SbCl₃ (P3̄1m, no. 162) by HSEsol -> calculated minimum direct band gap 3.192 eV
YFe2Ge2 (I4/mmm) by r2SCAN -> heat of formation -0.48 eV atom⁻¹
Sn4Ta4TeSe3 (I4mm), +1% biaxial strain in the (001) plane by TASK -> DOS near E_F (about ±0.4 eV) 0.345 states/eV per atom
NiCr₂SnO₆ (R3, no. 146) by AK13 -> net magnetic moment μ 0.40 μ_B/atom